First-principles data

- Ga2AlCrO6 (space group R3): r²SCAN+U per-axis rms displacement of Ga atoms from equilibrium at 0 K 0.035 angstrom, per-axis rms displacement of Al atoms from equilibrium at 0 K 0.042 angstrom, per-axis rms displacement of Cr atoms from equilibrium at 0 K 0.034 angstrom, per-axis rms displacement of O atoms from equilibrium at 0 K 0.049 angstrom
- ordered Cs₀.₅Li₀.₅Br (space group P4/nmm), free holes: r²SCAN with spin–orbit coupling S (300 K, doping 1e+18 cm⁻³) 648 uV/K, S (300 K, doping 1e+19 cm⁻³) 450 uV/K, S (300 K, doping 1e+20 cm⁻³) 252 uV/K, S (300 K, doping 1e+21 cm⁻³) 79 uV/K
- AgMnLa₂As₂O₂ (space group P4̄m2): r2SCAN (remark: without LO-TO splitting) highest phonon wavenumber at q = 0 (without LO–TO splitting) 410 cm^-1
- Th₂B₂C₃ (space group Pnnm): HSE06 with spin–orbit coupling intrinsic σ/τ along c at 300 K 160 ×10¹⁸ per Ω m s, intrinsic σ/τ along c at 600 K 160 ×10¹⁸ per Ω m s, intrinsic σ/τ along c at 900 K 170 ×10¹⁸ per Ω m s
- Sc3Sb2Te (space group P63/mmc): r2SCAN a-axis plasma energy 3.3 eV, c-axis plasma frequency 1.1 eV
- Mg₂CuLaS₄ (space group Cmcm), n-type carriers: HSE06 with spin–orbit coupling (PF/τ)_max (300 K) 2.6 ×10¹⁰ W/(m K² s), (PF/τ)_max (600 K) 7.5 ×10¹⁰ W/(m K² s), (PF/τ)_max (900 K) 14 ×10¹⁰ W/(m K² s)
- Mo₂CuSbO₈ (space group C2/c), n-type carriers: r²SCAN with spin–orbit coupling (remark: The undoped crystal's own electrons and holes change the coefficient by 10 μV/K or more up to 10¹⁸ per cm³ at 600 K and up to 10²⁰ at 900 K, and the second set's often at heavier doping and lower temperature too. Those values hang on the gap, and on giving electrons and holes the same relaxation time. r2SCAN usually makes a gap too narrow. HSE06 gives these bands a gap of 1.51 eV) S (600 K, doping 1e+18 cm⁻³) -594 uV/K, S (600 K, doping 1e+19 cm⁻³) -542 uV/K, S (600 K, doping 1e+20 cm⁻³) -349 uV/K, S (600 K, doping 1e+21 cm⁻³) -162 uV/K
- CaIn2Se4 (space group Cccm), at 600 K: r²SCAN+rVV10 frequency at which the normalised accumulated lattice thermal conductivity for 100 nm crystallites reaches 50% 41 cm^-1, frequency at which the normalised accumulated lattice thermal conductivity for 100 nm crystallites reaches 90% 112 cm^-1
- Ba₂YbB₂O₆Cl (space group P2₁/m), at a temperature of 600 K: r2SCAN frequency at which the normalised accumulated lattice thermal conductivity for 100 nm crystallites reaches 50% 47 cm^-1, frequency at which the normalised accumulated lattice thermal conductivity for 100 nm crystallites reaches 90% 255 cm^-1
- Cu₂PbO₂ (space group C2/c): r2SCAN energy above the hull (EAH) 15 meV per atom, E_coh 4.05 eV atom⁻¹, ρ_calc 8.09 g/cm³, formation enthalpy with spin-orbit coupling -0.742 eV atom⁻¹
- Bi₂OSe₂ (space group P4/nmm): HSE06 with spin–orbit coupling Seebeck coefficient at zero doping and 300 K with 1/τ(E) ∝ DOS(E) -430 uV/K, Seebeck coefficient at zero doping and 600 K with 1/τ(E) ∝ DOS(E) -220 uV/K, Seebeck coefficient at zero doping and 900 K with 1/τ(E) ∝ DOS(E) -154 uV/K
- chalcopyrite ZnGeAs2 (space group I-42d): HSE06 with spin–orbit coupling undoped electrical conductivity over relaxation time along the a axis at 600 K 0.00021 ×10¹⁸ per Ω m s, undoped electrical conductivity over relaxation time along the a axis at 900 K 0.0098 ×10¹⁸ per Ω m s, intrinsic σ/τ along c at 600 K 0.00022 ×10¹⁸ per Ω m s, intrinsic σ/τ along c at 900 K 0.010 ×10¹⁸ per Ω m s
- RbC₂O₂ (space group C2/m): r2SCAN Rb-projected mean phonon frequency 77 cm^-1, C-projected mean phonon frequency 898 cm^-1, O-projected mean phonon frequency 445 cm^-1
- FeCoCs₂S₄ (space group Fddd), at a temperature of 300 K: r²SCAN+rVV10 (remark: These force constants put the top of the spectrum at 387 cm⁻¹, where frozen waves give 444, so the fit is doubtful) κ_lat 1.3 W m⁻¹ K⁻¹, lattice thermal conductivity κ_l in the absence of isotopic disorder 1.3 W m⁻¹ K⁻¹, lattice thermal conductivity at a grain size of 100 nm 1.1 W m⁻¹ K⁻¹, lattice thermal diffusivity 0.96 mm²/s, constant-volume heat capacity 1.35 MJ/(m³ K), heat-capacity-weighted mean anharmonic linewidth relative to frequency (%) 3.2
- CaSnS2 (space group P21/m), holes: HSE06 with spin–orbit coupling (PF/τ)_max (300 K) 5.5 ×10¹⁰ W/(m K² s), (PF/τ)_max (600 K) 16 ×10¹⁰ W/(m K² s), (PF/τ)_max (900 K) 30 ×10¹⁰ W/(m K² s)
- βII-FeLi₂SiO₄, at a temperature of 600 K: r²SCAN+U κ_lat 4.6 W m⁻¹ K⁻¹, lattice thermal conductivity κ_l in the absence of isotopic disorder 4.6 W m⁻¹ K⁻¹, lattice thermal conductivity at a grain size of 100 nm 3.5 W m⁻¹ K⁻¹, lattice thermal diffusivity 1.3 mm²/s, constant-volume heat capacity 3.60 MJ/(m³ K), heat-capacity-weighted mean anharmonic linewidth relative to frequency (%) 3.5